At the r2SCAN on HSE06 geometries level, Si on Hf's site next to Ti on Hf's site in monoclinic HfO2 (P21/c) (charge -1, spin 1/2, about C1 symmetry, nucleus: Hf with 7 O at 2.05 to 2.25 Å, 3.33 Å from the atom with the most spin) (remark: hardly checked against measurements for such a metal; the isotropic part lacks core polarization) shows a ¹⁷⁷Hf isotropic hyperfine parameter a_iso of 10.0 MHz and an axial part (A∥ − A_iso)/2 of the ¹⁷⁷Hf hyperfine tensor of -0.28 MHz.
At the PBEsol on HSE06 geometries level, a tantalum dopant on a hafnium site neighboring a lanthanum dopant on a hafnium site in hafnium zirconate (Pc, #7) (polar orthorhombic phase, Hf and Zr in alternate (001) planes, charge -1, spin 1/2, about C1 symmetry, nucleus: Hf with 7 O at 2.04 to 2.27 Å, 5.11 Å from the atom with the most spin) (remark: hardly checked against measurements for such a metal; the isotropic part lacks core polarization) shows a ¹⁷⁷Hf isotropic hyperfine parameter a_iso of 2.18 MHz and an axial part (A∥ − A_iso)/2 of the ¹⁷⁷Hf hyperfine tensor of 0.05 MHz.
At the PBEsol on HSE06 geometries level, a titanium dopant on a hafnium site neighboring a phosphorus dopant on a silicon site in hafnon (hafnium(IV) silicate) (charge -2, spin 1/2, about C1 symmetry, nucleus: Hf with 8 O at 2.10 to 2.30 Å, 3.65 Å from the atom with the most spin) (remark: hardly checked against measurements for such a metal; the isotropic part lacks core polarization) shows a ¹⁷⁷Hf isotropic hyperfine parameter a_iso of 7.02 MHz and an axial part (A∥ − A_iso)/2 of the ¹⁷⁷Hf hyperfine tensor of 0.47 MHz.